SnSe, Sb substituting for Sn in a sheet, 1 in 18; BLYP (remark: doubtful); cell spin magnetic moment 0.990 μB; max. atomic spin moment m_s 0.296 μB
Sc2IrCoGa4 in Amm2; GGA-PBEsol; cell volume per atom 16 Å³ per atom